Computed values

At the harmonic transition-state theory on r²SCAN+rVV10//rev-vdW-DF2 level, the surface step CH$_{3}$C(O)CCHC(CCH)CH(CH)CH$_{2}$* + O* → CH$_{3}$C(O)CCHC(CCH)CH(C)CH$_{2}$* + OH* on the (10-15) face of ruthenium (remark: the same calculation in rev-vdW-DF2 missed its lab check on barriers) shows a log₁₀(k$_{1}$/s⁻¹), forward step, per site with θ = 1 for each adsorbed reactant, T = 200 °C of -2.4, a log₁₀(k$_{1}$/s⁻¹), forward step, per site with θ = 1 for each adsorbed reactant, T = 300 °C of 0.4, a log₁₀(k$_{1}$/s⁻¹), forward step, per site with θ = 1 for each adsorbed reactant, T = 400 °C of 2.3 and a log₁₀(k_−1/s⁻¹), reverse step, per site with θ = 1 for each reacting adsorbate, T = 300 °C of 1.3.
According to B2GP-PLYP-D3(BJ)//ωB97X-D3(BJ), the gas-phase dissociative electron attachment e⁻ + MeNH2 → NHMe⁻ + H (parent molecule: methylamine) (remark: not checked against measurements) has a thermodynamic threshold energy at 0 K of 3.76 eV.
According to r²SCAN, an In atom (bonded to 6 O; 3.93 Å from the defect) at interstitial H (charge -1; as H on metal; nearest metals Ga at 1.8 Å, In at 2.0 Å, Ga at 2.9 Å, In at 2.9 Å and In at 3.0 Å) in amorphous InGaZnO4 (remark: such values missed their lab check, which had only other elements; a learned potential made the glass; usually not the lowest form at this charge) has a ¹¹⁵In nuclear quadrupole coupling constant (C_Q) of 105 MHz and a quadrupole asymmetry parameter η of 0.71.
According to LAK with a full core hole on r²SCAN geometries, an O atom (neighbours Ga at 1.83 Å (which has 4 O), Ga at 1.87 Å (4 O), Ga at 1.92 Å (5 O)) in amorphous Ga2O3 (defect-free, quenched sample 2, 1 eV broadening, energy scale calibrated to ZnO's measured peak) (remark: such values missed their lab check; a learned potential made the glass) has an O K-edge absorption onset at a cross section of 0.25 Mb of 532.97 eV, a centroid energy of the O K-edge absorption spectrum between 528 and 548 eV of 539.21 eV, an E$_{peak}$ (O K-edge XAS, peak 1 of 3) of 534.9 eV, a photon energy of O K-edge absorption peak 2 of 3 of 539.2 eV and an energy of the 3rd of 3 absorption maxima at the oxygen K edge of 541.4 eV.
At the scalar-relativistic LDA level, an isolated pair of neutral Zn and Zr atoms (lowest electronic state found, classical scattering by the repulsive part of the potential, by centre-of-mass energy) (remark: not checked against measurements) shows a σ$_{MT}$(E = 100 eV) of 4.05 Å², a σ$_{MT}$(E = 300 eV) of 2.50 Å², a σ$_{MT}$(E = 1000 eV) of 1.39 Å² and a σ$_{MT}$(E = 3000 eV) of 0.745 Å².
At the HSE06 on r²SCAN+rVV10 geometries level, an antiparallel bilayer of ZrSe2 in AbC AcB stacking (under a vertical pressure of 8 GPa, sites lettered from the bottom, anions in capitals) (remark: not checked against measurements) shows a calculated VBM–CBM gap of 1.18 eV.
According to r²SCAN, an O atom (bonded to 1 In and 3 Zn at 1.97 to 2.18 Å) in amorphous In-Ga-Zn oxide (In:Ga:Zn = 5:1:3) (defect-free, quenched sample 3) (remark: such values missed their lab check; a learned potential made the glass) has an electric quadrupole coupling constant C_Q of the O-17 nucleus of -4.23 MHz and a quadrupole asymmetry parameter η of 0.81.
According to scalar-relativistic CCSD(T), an isolated N⁰–Ti⁰ atom pair (lowest electronic state found, relative to the separate atoms) (remark: not checked against measurements) has a pair potential V(r) at r = 0.35 Å of 964.3 eV, a pair potential V(r) at r = 0.4 Å of 699.2 eV, a pair potential V(r) at r = 0.45 Å of 520.4 eV, a pair potential V(r) at r = 0.5 Å of 388.6 eV, a pair potential V(r) at r = 0.6 Å of 212.5 eV and a pair potential V(r) at r = 0.7 Å of 115.7 eV.
According to rev-vdW-DF2 on r²SCAN+rVV10 geometries, the reaction Si-H + HCl → Si-Cl + H2 of one molecule with one Si-H bond in hydrogenated amorphous silicon carbon nitride (SiCN:H) with 39 at.% H (model composition Si$_{36}$N$_{22}$C$_{28}$H$_{54}$) (at one 1.5 Å bond picked for a low transition state, with the attacked Si bonded to 1 H, 2 N and 1 C, and the leaving H to 1 Si) (remark: the same calculation in r2SCAN+rVV10 missed its lab check on reaction energies; the glass is a bond-switching model) has an energy of reaction (referenced to the free gas and pristine glass, with the byproduct desorbed to the gas phase, negative when favorable) of -0.82 eV.
According to rev-vdW-DF2, subsurface F_i in Cu(111) (the most weakly bound atom of an adsorbed layer of 9.9 F atoms/nm² (5 per cell), with the others left on the surface, most stable site 2.15 to 4.3 Å deep) (remark: a host atom moved far off its site; metastable, as a structure with a displaced host atom lies lower) has a maximum displacement d$_{max}$ of any host atom in response to all F in the supercell of 1.30 Å and a host deformation energy E$_{def}$ (per cell, all F atoms combined) of 2.24 eV.
At the r²SCAN+rVV10 on rescaled rev-vdW-DF2 geometries level, a single sulfur atom substituted into the palladium lattice 4.5 Å beneath the (111) face (remark: the same calculation in rev-vdW-DF2 missed its lab check on pure metals) shows an energy to replace one palladium atom with sulfur, using gaseous H$_{2}$S minus H$_{2}$ as the source and solid palladium as the sink of -0.01 eV.
According to r²SCAN on r²SCAN+rVV10 geometries, a free-standing (001) slab of polar orthorhombic (Pca21) HfO$_{2}$ with 6 cation layers (polar axis c, 1×2 cell, with 2 × (OH⁻ added on the positive face and H⁺ added on the negative face), doped with 2 Lu for Hf and 1 O vacancy per 52 Å² cell, dopants in the outermost cation layer at the polarization's negative face) (remark: not checked against measurements) has a solution energy (taking up bixbyite Lu2O3 and giving off monoclinic HfO2) of -0.220 eV per Lu.